According to r2SCAN+U, cubic Rb$_2$KCrF$_6$ has an electron density-of-states effective mass of 5.9 m_e, an effective density of states for electrons at room temperature of 3.6e+20 cm⁻³, an E(next same-spin CB) − E(lowest CB) of 0.03 eV, an energy distance to the bottom of the conduction band of opposite spin of 0.77 eV, an effective mass of a hole (m*$_h$) of 34 m_e and a hole density-of-states effective mass of 30 m_e.